We ran HSE06 on the (100) face of PdSr$_2$ (#140) (14.9 Å slab) and found that its work function is 2.37 eV. We ran r²SCAN+D3(BJ) on arsenic incorporated on the sulfur sublattice (site 1 of 4) in WVS₄ (No. 164) (1 in every 24 substituted) (remark: doubtful: this method may have relaxed the cell to another structure than the given one) and found that its density of states within about 0.4 eV of the Fermi level is 0.170 states/eV per atom, its spin polarisation near the Fermi level is -40.99 %, its net spin moment of the cell is 6.712 μB and its largest spin moment on one atom is 1.044 μB.